DFT results

Cs3Li2UBr9 (P-3m1) / r2SCAN+U / electron DOS mass mde 6.1 m₀ / electron effective density of states (Nc) at 300 K 3.8e+20 per cm³ / CB1–CB2 separation within the CBM spin channel 0.00 eV / energy offset to the CBM of the other spin channel 1.02 eV / hole effective mass 4.9 m₀ / hole density-of-states effective mass 2.1 m₀
calcium bismuth tantalate (CaBi₂Ta₂O₉) (C2/m) / r2SCAN / electron DOS mass mde 1.0 m₀ / electron effective density of states (Nc) at 300 K 2.7e+19 per cm³ / energy of the next conduction band above the lowest one 0.13 eV / hole effective mass 3.1 m₀ / hole density-of-states effective mass 7.3 m₀ / VB effective density of states at 300 K 4.9e+20 per cm³
magnesium metastannate (MgSnO₃) (I4/mcm) / r2SCAN / electron DOS mass mde 0.26 m₀ / electron effective density of states (Nc) at 300 K 3.4e+18 per cm³ / energy of the next conduction band above the lowest one 2.64 eV / hole effective mass 2.3 m₀ / hole density-of-states effective mass 15 m₀ / VB effective density of states at 300 K 1.5e+21 per cm³
Pu₂CdMgO₈ (Cmmm) / r2SCAN / electron DOS mass mde 14 m₀ / electron effective density of states (Nc) at 300 K 1.3e+21 per cm³ / CB1–CB2 separation within the CBM spin channel 0.04 eV / hole effective mass 3.8 m₀ / hole density-of-states effective mass 8.1 m₀ / VB effective density of states at 300 K 5.8e+20 per cm³
NpLiNSe (R3̄m) / r2SCAN / electron DOS mass mde 6.5 m₀ / electron effective density of states (Nc) at 300 K 4.2e+20 per cm³ / CB1–CB2 separation within the CBM spin channel 0.20 eV / hole effective mass 1.7 m₀ / hole density-of-states effective mass 4.2 m₀ / VB effective density of states at 300 K 2.2e+20 per cm³
PuScBr₅ (P2₁/m) / r2SCAN+rVV10 / electron DOS mass mde 3.2 m₀ / electron effective density of states (Nc) at 300 K 1.5e+20 per cm³ / CB1–CB2 separation within the CBM spin channel 0.03 eV / energy offset to the CBM of the other spin channel 0.39 eV / hole effective mass 5.0 m₀ / hole density-of-states effective mass 3.1 m₀
Cs2AgPdBr5 (P4/mmm) / r2SCAN+rVV10 / electron DOS mass mde 0.34 m₀ / electron effective density of states (Nc) at 300 K 5e+18 per cm³ / energy of the next conduction band above the lowest one 4.37 eV / hole effective mass 0.40 m₀ / hole density-of-states effective mass 0.77 m₀ / VB effective density of states at 300 K 1.7e+19 per cm³
CoCdBaF₆ (P3̄1c) / r2SCAN+U / electron DOS mass mde 0.39 m₀ / electron effective density of states (Nc) at 300 K 6.1e+18 per cm³ / CB1–CB2 separation within the CBM spin channel 0.47 eV / energy offset to the CBM of the other spin channel 0.06 eV / hole density-of-states effective mass 21 m₀ / VB effective density of states at 300 K 2.4e+21 per cm³
Fe₅P₆TeO₂₄ (P1) / r2SCAN+U / electron DOS mass mde 1.5 m₀ / electron effective density of states (Nc) at 300 K 4.6e+19 per cm³ / CB1–CB2 separation within the CBM spin channel 1.43 eV / energy offset to the CBM of the other spin channel 1.58 eV / hole density-of-states effective mass 17 m₀ / VB effective density of states at 300 K 1.8e+21 per cm³
FeZnLi₄O₆ (C2) / r2SCAN+U / electron DOS mass mde 12 m₀ / electron effective density of states (Nc) at 300 K 1e+21 per cm³ / CB1–CB2 separation within the CBM spin channel 1.13 eV / hole effective mass 8.5 m₀ / hole density-of-states effective mass 12 m₀ / VB effective density of states at 300 K 9.9e+20 per cm³
AmCrSrO₄ (I4mm) / r2SCAN+U / electron DOS mass mde 24 m₀ / electron effective density of states (Nc) at 300 K 3e+21 per cm³ / CB1–CB2 separation within the CBM spin channel 0.01 eV / hole effective mass 8.4 m₀ / hole density-of-states effective mass 7.9 m₀ / VB effective density of states at 300 K 5.6e+20 per cm³
Ir₆La₄O₁₉ (I23) / r2SCAN / electron DOS mass mde 4.4 m₀ / electron effective density of states (Nc) at 300 K 2.3e+20 per cm³ / CB1–CB2 separation within the CBM spin channel 0.00 eV / energy offset to the CBM of the other spin channel 0.01 eV / hole effective mass 2.4 m₀ / hole density-of-states effective mass 2.1 m₀
K2TiF8 (C2/m) / r2SCAN / electron DOS mass mde 21 m₀ / electron effective density of states (Nc) at 300 K 2.3e+21 per cm³ / energy of the next conduction band above the lowest one 1.75 eV / hole effective mass 10 m₀ / hole density-of-states effective mass 11 m₀ / VB effective density of states at 300 K 9.6e+20 per cm³
chalcopyrite SnMgAs₂ (I4̄2d) / r2SCAN+rVV10 / electron DOS mass mde 0.096 m₀ / electron effective density of states (Nc) at 300 K 7.4e+17 per cm³ / energy of the next conduction band above the lowest one 0.66 eV / hole effective mass 0.50 m₀ / hole density-of-states effective mass 0.62 m₀ / VB effective density of states at 300 K 1.2e+19 per cm³
URb₂Se₂Br₂ (I4/mmm) / r2SCAN+rVV10 / electron DOS mass mde 4.9 m₀ / electron effective density of states (Nc) at 300 K 2.7e+20 per cm³ / CB1–CB2 separation within the CBM spin channel 0.12 eV / hole effective mass 7.9 m₀ / hole density-of-states effective mass 6.4 m₀ / VB effective density of states at 300 K 4e+20 per cm³
CoSm₂BaO₅ (Immm) / r2SCAN+U / electron DOS mass mde 0.84 m₀ / electron effective density of states (Nc) at 300 K 1.9e+19 per cm³ / CB1–CB2 separation within the CBM spin channel 0.67 eV / hole effective mass 5.2 m₀ / hole density-of-states effective mass 7.6 m₀ / VB effective density of states at 300 K 5.3e+20 per cm³
HgAsP (R3m) / r2SCAN+rVV10 / electron DOS mass mde 0.93 m₀ / electron effective density of states (Nc) at 300 K 2.2e+19 per cm³ / energy of the next conduction band above the lowest one 1.39 eV / hole effective mass 0.32 m₀ / hole density-of-states effective mass 2.0 m₀ / VB effective density of states at 300 K 7e+19 per cm³
CrInCdS₄ (Imma) / r2SCAN / electron DOS mass mde 1.5 m₀ / electron effective density of states (Nc) at 300 K 4.6e+19 per cm³ / CB1–CB2 separation within the CBM spin channel 0.00 eV / hole effective mass 1.5 m₀ / hole density-of-states effective mass 2.8 m₀ / VB effective density of states at 300 K 1.2e+20 per cm³
C₄H₃O₂N₂I (P2₁) / r2SCAN+rVV10 / electron DOS mass mde 10 m₀ / electron effective density of states (Nc) at 300 K 8e+20 per cm³ / energy of the next conduction band above the lowest one 0.00 eV / hole effective mass 7.8 m₀ / hole density-of-states effective mass 11 m₀ / VB effective density of states at 300 K 9.6e+20 per cm³
Ga₃NaTe₅ (R32) / r2SCAN+rVV10 / electron DOS mass mde 3.0 m₀ / electron effective density of states (Nc) at 300 K 1.3e+20 per cm³ / energy of the next conduction band above the lowest one 0.01 eV / hole effective mass 1.3 m₀ / hole density-of-states effective mass 2.2 m₀ / VB effective density of states at 300 K 8e+19 per cm³
V₂TaMnO₈ (Cmmm) / r2SCAN+U / electron DOS mass mde 1.4 m₀ / electron effective density of states (Nc) at 300 K 4.1e+19 per cm³ / CB1–CB2 separation within the CBM spin channel 0.61 eV / energy offset to the CBM of the other spin channel 1.03 eV / hole effective mass 1.8 m₀ / hole density-of-states effective mass 2.7 m₀
BaPuBr4 (C2/c) / r2SCAN+rVV10 / electron DOS mass mde 5.1 m₀ / electron effective density of states (Nc) at 300 K 2.9e+20 per cm³ / CB1–CB2 separation within the CBM spin channel 0.10 eV / energy offset to the CBM of the other spin channel 0.66 eV / hole effective mass 49 m₀ / hole density-of-states effective mass 20 m₀
TiBe₂CsF₈ (P1̄) / r2SCAN+U / electron DOS mass mde 23 m₀ / electron effective density of states (Nc) at 300 K 2.7e+21 per cm³ / CB1–CB2 separation within the CBM spin channel 0.02 eV / energy offset to the CBM of the other spin channel 0.67 eV / hole density-of-states effective mass 26 m₀ / VB effective density of states at 300 K 3.3e+21 per cm³
Na3ScSb2S6 (C2/m) / r2SCAN / electron DOS mass mde 1.4 m₀ / electron effective density of states (Nc) at 300 K 4.2e+19 per cm³ / energy of the next conduction band above the lowest one 0.59 eV / hole effective mass 0.50 m₀ / hole density-of-states effective mass 0.97 m₀ / VB effective density of states at 300 K 2.4e+19 per cm³